Compound & Symmetry & Functional & Volume [Å³ per atom] \\
\hline
ordered CdSe₀.₅Te₀.₅ & P3m1 & LAK & 33.9 \\